Calculated properties

a slab model of the tetragonal Hf0.5Zr0.5O2 (110) surface (P42/nmc, free-standing, 6 cation layers) (indexed on a 3.6 × 3.6 × 5.2 Å cell, Hf and Zr in alternate planes, with 3 H2O taken up on each face per 26 Å² cell) was studied in r2SCAN+rVV10 (remark: not checked against measurements), where its surface stress f along the 5.06 Å cell axis (f > 0 for tension) equals -0.80 N/m, its surface stress σs perpendicular to the 5.06 Å cell vector (negative if compressive) equals 0.21 N/m and its magnitude of the surface shear stress along the 5.06 Å cell edge equals 0.00 N/m.

Within r2SCAN+rVV10, a free-standing ZrO2 slab (parent phase: polar orthorhombic Pca21, orientation: (101), cation layers: 12) (polar axis c, 1×2 cell, with 1 × (O²⁻ added on the positive face and O²⁻ taken off on the negative face) per 74 Å² cell) (remark: not checked against measurements) is found to have a surface stress f along the 5.06 Å cell axis (f > 0 for tension) of -1.07 N/m, a surface stress σs perpendicular to the 5.06 Å cell vector (negative if compressive) of 4.00 N/m and a magnitude of the surface shear stress along the 5.06 Å cell edge of 0.61 N/m.